Computed values

When (111) cleavage with Zr replacing Ir atoms at the fracture plane in cubic iridium (Fm-3m, #225) (3.91 Zr atoms/nm² (1 per 4 primitive surface cells), charge-neutral supercell, cleaved between atomic layers 2.22 Å apart) is calculated with DFT (r2SCAN) (remark: not checked against measurements), the change in work of separation per Zr solute atom vs. the undoped crystal, without surface relaxation is -0.01 eV, the theoretical cohesive strength for rigid-block separation is 39.9 GPa and the relative change in peak traction with respect to the pure crystal is -6.0 %. We ran PBE0-D4//rev-vdW-DF2 on solid Zr(C11H20N3)(iPr-guan)(NMe2)2 (C11H20N3 has SMILES CC(C)(C)n1ccn(C(C)(C)C)c1=[N-]) (molecular crystal, s.g. P212121, 4 f.u. per primitive cell, hypothetical, titanium-analogue packing) (remark: the same calculation in rev-vdW-DF2 missed its lab check on differences between like compounds) and found that its magnitude of the static lattice energy (vibrations neglected) is 119.3 kJ mol⁻¹, its ΔH_sub(298 K) estimated as ΔE_static − 2RT is 114.4 kJ mol⁻¹ and its ΔE_disp (D4 part of the static sublimation energy) is 142.6 kJ mol⁻¹. We ran r2SCAN on HSE06 geometries on the complex formed by a germanium substitutional on aluminum and a germanium substitutional on aluminum in α-aluminium oxide (charge +1, spin 1/2, about C3 symmetry, nucleus: Al with 6 O at 1.83 to 2.01 Å, 3.7 Å from the atom with the most spin, mean of 3 alike) (remark: this charge is never the stable one; the isotropic part lacks core polarization) and found that its isotropic component of the aluminum-27 hyperfine interaction is 5.78 MHz and its ²⁷Al anisotropic hyperfine constant b (A∥ = a + 2b) is 0.61 MHz. We ran PW6B95-D3(BJ)//ωB97X-D3(BJ) on the gas-phase protolysis MoH2(EtCp)2 + HCOOH → MoH2(EtCp)(HCOO) + EtCpH (EtCpH: 1-ethylcyclopentadiene) (remark: the same calculation in ωB97M-V missed its lab check on transition metals' reaction enthalpies) and found that its Δ_rH(298 K) is 154.6 kJ mol⁻¹. We ran DD-r2SCAN on the complex formed by a substitutional aluminum dopant and a substitutional tellurium dopant in diamond cubic elemental silicon (Fd-3m, #227) (most favourable atomic arrangement for each defect charge) and found that its donor level (+1/0) above E_v is 0.98 eV, its ∂(ε(+1/0) − E_VBM)/∂P is -8 meV/GPa and its pressure coefficient of the (+1/0) transition level relative to the conduction band, as depth below the CBM is -9 meV/GPa. We ran DFT (r2SCAN) on the complex formed by an indium substitutional on hafnium and a niobium substitutional on hafnium in monoclinic hafnium dioxide (charge 0, atom: O with 1 Nb at 1.88 Å, 1 Hf at 2.13 Å and 1 In at 2.31 Å, 1.9 Å from the defect) and found that its QTAIM atomic charge of O in the ground state is -1.19 e and its Bader charge difference Δq of O (defective minus pristine crystal) is 0.10 e. We ran hybrid DFT (HSE06) on the complex formed by a gallium substitutional on aluminum and a zirconium substitutional on aluminum in 2H-aluminium nitride (charge 0, spin 1/2, about Cs symmetry, nucleus: N with 3 Al at 1.85 to 1.87 Å and 1 Zr at 2.14 Å, 2.14 Å from the atom with the most spin) and found that its smallest-magnitude principal value of the ¹⁴N hyperfine tensor is -2.21 MHz, its intermediate-magnitude principal value of the ¹⁴N hyperfine tensor is -2.41 MHz, its largest-magnitude principal value of the ¹⁴N hyperfine tensor is 3.60 MHz and its core-polarization contribution to the ¹⁴N isotropic hyperfine coupling constant is -1.00 MHz. When the gas-phase protolysis RhCp(CO)2 + CH3C(O)OH → Rh(CH3C(O)O)(CO)2 + CpH is calculated with ωB97M-V//ωB97X-D3(BJ) (remark: this method missed its lab check on transition metals' reaction enthalpies), the Δ_rH(298 K) is 58.1 kJ mol⁻¹, the molar Gibbs energy change on reaction at 100 °C and a pressure of 1 bar is 61.9 kJ mol⁻¹, the molar Gibbs energy change on reaction at 200 °C and a pressure of 1 bar is 63.1 kJ mol⁻¹, the molar Gibbs energy change on reaction at 300 °C and a pressure of 1 bar is 64.3 kJ mol⁻¹ and the molar Gibbs energy change on reaction at 400 °C and a pressure of 1 bar is 65.6 kJ mol⁻¹. When the etch step Br2(g) → Br (on a further Ge and a further Ge) + Br (on a further H), with the surface's Ge-Ge and Ge-H parted, which frees HBr (the first reaction of Br2 near the Ge-Ge back bond of (*Ge)(*GeH)2GeH) on Ge(110) surface with each topmost Ge atom bonded to one H atom (periodic slab with a lateral area of 1.36 nm²) is calculated with RPBE//r2SCAN+rVV10 (remark: not checked against measurements), the adsorption energy E_ads before reaction (negative = exothermic) is -0.06 eV and the product energy relative to the separated reactants is 0.08 eV. We ran ωB97X-D3(BJ) on gaseous Te(NH2)(NEt2)⁺ (doublet, cation of: amido(diethylamido)tellurium) (remark: the ion is at best metastable) and found that its zero-point vibrational energy (ZPVE) is 4.513 eV. We ran ωB97M-V/SMD//B3LYP-D4 with no outer waters on [Ta(C6H12NO3)(OH)2](aq) (distorted octahedral, singlet, ligand bound by 3 alcohol O and 1 amine N; ligand, in any protonation state: triethanolamine) and found that its lowest Wiberg bond order from Ta to the ligand's alcohol O is 0.74, its highest Wiberg bond order from Ta to the ligand's alcohol O is 0.85, its ligand amine N–Ta Wiberg bond order is 0.32, its smallest WBI between Ta and coordinated OH⁻ is 0.79 and its max Wiberg BO for Ta–hydroxo bonds is 0.90. We ran r2SCAN+rVV10 on rev-vdW-DF2 geometries on an ordered monolayer of the sulfonic acid C18H38O3S (R-SO3H → RSO3* + H*, R = octadecyl, H* on a surface anion) on pristine (010) surface of β-Ga2O3 (areal density 2.91 nm⁻², 2-molecule supercell) (remark: this kind of calculation missed its lab check; such changes were mostly too negative) and found that its work function change upon coating (vacuum level shift, no band bending) is -0.43 eV.